Simulation summary

formula, system, functional, remark, computed optical band gap energy [eV], measured
2H-S₂Sn, r2SCAN+rVV10 optimized structure, "r²SCAN with spin-orbit coupling, by independent particles and with the shift to HSE06's gap, where absorption reaches 1 per μm", "by direct transitions alone, 0.43 eV above the indirect gap", 2.75, band gap = 2.1 eV (berndtite)